Calculated properties

According to LDA, Ta3WC4 (P2/m, no. 10) has an average volume per atom of 10.5 A^3/atom. At the PBE level, In3AlN4 (R3m, no. 160) shows an a-axis lattice constant of 3.447 Å, a unit-cell edge length c of 34.08 Å, a crystallographic density Dx of 6.072 g/cm³ and an average distance from each atom to its closest neighbor of 2.069 Å.